Simulation summary

Task: estimate the RPBE//r2SCAN+rVV10 result for the reaction HF(g) → HF(surface, split or whole) on initially clean monoclinic HfO2(-111) with 3.1 HF per nm² adsorbed (1.31 nm² surface cell) (remark: not checked against measurements; a rebuilt layer, which a real surface needn't reach).
Answer: mean reaction energy (from zero up to this coverage) -1.40 eV and mean reaction energy (from 1.5 per nm² up to this coverage) -1.36 eV

Q: What does HSE06 give for an iron dopant on a gallium site in ZnGaInO4 in P2/m (cation-ordered cell, minimum-energy defect configuration for every charge state) (remark: the supercell may bias an open shell's anisotropy; not checked against measurements)?
A: The transition level above the valence band top at a hydrostatic volume change of -1.5% (+1/0) is 0.656 eV, the transition level above the valence band top at a hydrostatic volume change of +1.5% (+1/0) is 0.627 eV, the transition level above the valence band top at -2% biaxial strain in the (001) plane (+1/0) is 0.664 eV, the transition level above the valence band top at +2% biaxial strain in the (001) plane (+1/0) is 0.640 eV, the transition level above the valence band top at -1% strain under uniaxial stress along [100] (+1/0) is 0.624 eV and the transition level above the valence band top at +1% strain under uniaxial stress along [100] (+1/0) is 0.659 eV.